## triclinic SnTi₄O₁₀ [P1̄, No. 2]
evGW0 results
computed band gap: 3.90 eV

## orthorhombic AlInN₂ [Pna2₁, No. 33]
G0W0 with spin-orbit coupling results
computed band gap: 3.11 eV
experiment: Al0.5In0.5N (alloy, wurtzite, P63mc): optical gap = 2.56 eV (film, sputtered on sapphire, degenerate n-type 10^20-10^21 cm-3, Burstein-Moss shifted)